Computed values

Formula; System; Method; Remark; Intrinsic coercive field from the path's steepest slope (forward) [MV/cm]; Intrinsic coercive field from the path's steepest slope (backward) [MV/cm]
wurtzite GaN; (0001) film at 0% biaxial strain, uniform polarization reversal through the layered hexagonal structure; PBEsol; "the same calculation in r2SCAN+rVV10 missed its lab check; real films switch at far lower fields"; 45.1; 45.1
polar orthorhombic (Pca21) Hf0.5Zr0.5O2 with Ti on 6.25% of the cation sites; (001) film at +1% biaxial strain, one quasi-random Hf15Zr15Ti2O64 cell, uniform polarization reversal with the polar and spacer layers swapping roles; LDA; "the same calculation in r2SCAN+rVV10 missed its lab check; real films switch at far lower fields"; 25.5; 25.1
polar orthorhombic (Pca21) HfO2; (001) film at -1% biaxial strain, uniform polarization reversal through the tetragonal structure; PBEsol; "the same calculation in r2SCAN+rVV10 missed its lab check; real films switch at far lower fields"; 18.6; 18.4
polar orthorhombic (Pca21) Hf0.5Zr0.5O2 with Ge on 6.25% of the cation sites; (001) film at 0% biaxial strain, one quasi-random Hf15Zr15Ge2O64 cell, uniform polarization reversal with oxygen crossing the cation planes, through Pbcm; PBEsol; "the same calculation in r2SCAN+rVV10 missed its lab check; real films switch at far lower fields"; 18.0; 18.2
polar orthorhombic (Pca21) ZrO2 with Sc on 6.25% of the cation sites and compensating vacancies on 1.56% of the O sites; stress-free, one quasi-random Zr30Sc2O63 cell, uniform polarization reversal with the polar and spacer layers swapping roles; r2SCAN; "the same calculation in r2SCAN+rVV10 missed its lab check; real films switch at far lower fields"; 8.5; 6.9
polar orthorhombic Hf0.5Zr0.5O2 (space group 29) with cation-site Y at 6.25% and compensating O vacancies on 1.56% of the O sublattice; (001) epitaxial film, biaxial strain of +2%, alloy modelled by one Hf15Zr15Y2O63 SQS, spatially uniform switching where the spacer layers turn polar and the polar layers turn into spacers; r²SCAN+rVV10; "this method missed its lab check; the path passes a structure below both polar states; probably an upper bound; real films switch at far lower fields"; 20.6; 17.4
polar orthorhombic HfO2 (space group 29) with cation-site Sm at 12.5% and compensating O vacancies on 3.12% of the O sublattice; stress-free cell, one SQS of composition Hf28Sm4O62, uniform +P to -P reversal, polar ↔ spacer layers; LDA; "the same calculation in r2SCAN+rVV10 missed its lab check; includes an atom's hop to another site; real films switch at far lower fields"; 9.1; 3.9
Y,Ce-codoped polar orthorhombic (Pca2_1) ZrO2 with Y on 6.25% and Ce on 3.12% of the cation sites and compensating vacancies on 1.56% of the O sites; stress-free cell, one SQS of composition Zr29Y2CeO63, uniform +P to -P reversal, polar ↔ spacer layers; LDA; "the same calculation in r2SCAN+rVV10 missed its lab check; real films switch at far lower fields"; 8.4; 6.3
orthorhombic Pca2₁ Hf0.5Zr0.5O2; uniform switching through the tetragonal structure, (001) film, ε_biax = +1%, one quasirandom Hf16Zr16O64 cell; PBEsol; "the same calculation in r2SCAN+rVV10 missed its lab check; real films switch at far lower fields"; 13.4; 13.3
polar orthorhombic Hf0.5Zr0.5O2 (space group 29) with cation-site Dy at 6.25% and compensating O vacancies on 1.56% of the O sublattice; no applied stress, one quasirandom Hf15Zr15Dy2O63 supercell, single-domain homogeneous reversal by way of the T phase (P4_2/nmc); r2SCAN; "the same calculation in r2SCAN+rVV10 missed its lab check; real films switch at far lower fields"; 11.4; 8.3
Gd,Ti-codoped polar orthorhombic (Pca2_1) Hf0.5Zr0.5O2 with Gd on 12.5% and Ti on 6.25% of the cation sites and compensating vacancies on 3.12% of the O sites; zero stress, single Hf13Zr13Gd4Ti2O62 SQS, homogeneous polarization switching via Pbcm, O ions crossing the cation planes; LDA; "the same calculation in r2SCAN+rVV10 missed its lab check; the polar phase is strongly distorted; real films switch at far lower fields"; 17.3; 22.8
polar orthorhombic (space group No. 29) ZrO2 with Si on 3.12% of cation sites and uncompensated V_O on 3.12% of the O sublattice; no applied stress, one quasirandom Zr31SiO62 supercell, single-domain homogeneous reversal by way of the T phase (P4_2/nmc); r²SCAN+rVV10; "this method missed its lab check; real films switch at far lower fields"; 7.5; 6.7
polar orthorhombic HfO2 (space group 29) with cation-site Ca at 3.12% and compensating O vacancies on 1.56% of the O sublattice; film orientation (001), biaxial strain -3%, one Hf31CaO63 SQS, switching path: uniform, via Pbcm, oxygen through the cation planes; LDA; "the same calculation in r2SCAN+rVV10 missed its lab check; real films switch at far lower fields"; 23.3; 21.6
Hf0.5Zr0.5O2 (polar orthorhombic, No. 29) doped with Ta on 3.12% of cation sites and N on 1.56% of anion sites; zero stress, single Zr16Hf15TaO63N SQS, homogeneous polarization switching via Pbcm, O ions crossing the cation planes; PBEsol; "the same calculation in r2SCAN+rVV10 missed its lab check; real films switch at far lower fields"; 18.5; 18.0
polar orthorhombic (space group No. 29) ZrO2 with Y on 6.25% of cation sites, compensating V_O on 1.56% and uncompensated V_O on 3.12% of O sites; zero stress, single Zr30Y2O61 SQS, homogeneous polarization switching via Pbcm, O ions crossing the cation planes; PBEsol; "the same calculation in r2SCAN+rVV10 missed its lab check; real films switch at far lower fields"; 13.5; 12.2
polar orthorhombic (space group No. 29) ZrO2 with Sc on 6.25% of cation sites, compensating V_O on 1.56% and uncompensated V_O on 1.56% of O sites; zero stress, single Zr30Sc2O62 SQS, homogeneous polarization switching via Pbcm, O ions crossing the cation planes; r2SCAN; "the same calculation in r2SCAN+rVV10 missed its lab check; real films switch at far lower fields"; 14.9; 14.5
ZnO in the B4 (wurtzite) structure; ε = -1% (biaxial), (0001) film, collective wurtzite-to-wurtzite inversion via the layered-hexagonal geometry; r2SCAN; "the same calculation in r2SCAN+rVV10 missed its lab check; real films switch at far lower fields"; 34.1; 34.1
Mg/V co-substituted wurtzite AlN with cation-site fractions of 4.17% Mg and 2.08% V; zero stress, one Al45Mg2VN48 SQS supercell, coherent switching path through the planar layered-hexagonal structure; r²SCAN+rVV10; "this method missed its lab check; real films switch at far lower fields"; 28.2; 28.1
polar orthorhombic (Pca21) Hf0.5Zr0.5O2 with Y on 6.25% of the cation sites and F on 3.12% of the anion sites; stress-free, one quasi-random Hf15Zr15Y2O62F2 cell, uniform polarization reversal with the polar and spacer layers swapping roles; PBEsol; "the same calculation in r2SCAN+rVV10 missed its lab check; real films switch at far lower fields"; 13.7; 8.5
polar orthorhombic HfO2 (space group 29) with cation-site In at 6.25% and compensating O vacancies on 1.56% of the O sublattice; stress-free cell, one SQS of composition Hf30In2O63, uniform +P to -P reversal, polar ↔ spacer layers; LDA; "the same calculation in r2SCAN+rVV10 missed its lab check; another path to the same state is lower; real films switch at far lower fields"; 21.1; 21.3
Hf0.5Zr0.5O2 (polar orthorhombic, No. 29) doped with V on 12.5% of cation sites and N on 6.25% of anion sites; zero stress, single Hf14Zr14V4O60N4 SQS, homogeneous polarization switching via Pbcm, O ions crossing the cation planes; LDA; "the same calculation in r2SCAN+rVV10 missed its lab check; real films switch at far lower fields"; 21.5; 12.0
polar orthorhombic (Pca21) Hf0.5Zr0.5O2 with Si on 6.25% of the cation sites; film orientation (111), biaxial strain -1%, one Hf15Zr15Si2O64 SQS, switching path: uniform, via Pbcm, oxygen through the cation planes; r2SCAN; "the same calculation in r2SCAN+rVV10 missed its lab check; real films switch at far lower fields"; 20.3; 21.1
polar orthorhombic (Pca21) ZrO2 with Mg on 3.12% of the cation sites and compensating vacancies on 1.56% of the O sites; (111) film at -2% biaxial strain, one quasi-random Zr31MgO63 cell, uniform polarization reversal with oxygen crossing the cation planes, through Pbcm; r2SCAN; "the same calculation in r2SCAN+rVV10 missed its lab check; real films switch at far lower fields"; 13.5; 14.0
La,Si-codoped polar orthorhombic (Pca2_1) Hf0.5Zr0.5O2 with La on 6.25% and Si on 3.12% of the cation sites and compensating vacancies on 1.56% of the O sites; stress-free cell, one SQS of composition Zr15Hf14La2SiO63, uniform +P to -P reversal, polar ↔ spacer layers; LDA; "the same calculation in r2SCAN+rVV10 missed its lab check; includes an atom's hop to another site; real films switch at far lower fields"; 13.0; 25.1
polar orthorhombic (Pca21) HfO2 with Ce on 12.5% of the cation sites; stress-free, one quasi-random Hf28Ce4O64 cell, uniform polarization reversal with the polar and spacer layers swapping roles; r²SCAN+rVV10; "this method missed its lab check; another path to the same state is lower; real films switch at far lower fields"; 15.2; 14.4
Ga,Ta-codoped polar orthorhombic Hf0.5Zr0.5O2 (Pca2₁) with 3.12% Ga and 3.12% Ta on the cation sites; no applied stress, one quasirandom Hf15Zr15GaTaO64 supercell, single-domain homogeneous reversal by way of the T phase (P4_2/nmc); r2SCAN; "the same calculation in r2SCAN+rVV10 missed its lab check; real films switch at far lower fields"; 10.7; 10.7
wurtzite AlN with Be on 16.7% of the cation sites and Hf on 16.7% of the cation sites; stress-free, one quasi-random Al32Be8Hf8N48 cell, uniform polarization reversal through the layered hexagonal structure; PBEsol; "the same calculation in r2SCAN+rVV10 missed its lab check; real films switch at far lower fields"; 15.5; 15.0
polar orthorhombic (Pca21) Hf0.5Zr0.5O2 with Ce on 6.25% of the cation sites; uniform switching through the tetragonal structure, (001) film, ε_biax = -2%, one quasirandom Hf15Zr15Ce2O64 cell; r²SCAN+rVV10; "this method missed its lab check; real films switch at far lower fields"; 12.9; 12.4
Y,Sc-codoped polar orthorhombic (Pca2_1) ZrO2 with Y on 3.12% and Sc on 3.12% of the cation sites and compensating vacancies on 1.56% of the O sites; zero stress, single Zr30YScO63 SQS, homogeneous polarization switching via Pbcm, O ions crossing the cation planes; PBEsol; "the same calculation in r2SCAN+rVV10 missed its lab check; real films switch at far lower fields"; 15.2; 14.8
Mg/Ta co-substituted wurtzite AlN with cation-site fractions of 16.7% Mg and 8.33% Ta; Al36Mg8Ta4N48 SQS (one configuration), (0001) film strained biaxially by +1%, homogeneous +P to -P or reverse switching through the layered hexagonal structure; r²SCAN+rVV10; "this method missed its lab check; real films switch at far lower fields"; 25.1; 23.5
wurtzite AlN with Ca on 4.17% of the cation sites and Hf on 4.17% of the cation sites; stress-free, one quasi-random Al44Ca2Hf2N48 cell, uniform polarization reversal through the layered hexagonal structure; r²SCAN+rVV10; "this method missed its lab check; real films switch at far lower fields"; 27.0; 26.8
wurtzite GaN with In on 33.3% of the cation sites; stress-free, one quasi-random Ga32In16N48 cell, uniform polarization reversal through the layered hexagonal structure; r2SCAN; "the same calculation in r2SCAN+rVV10 missed its lab check; real films switch at far lower fields"; 35.1; 35.5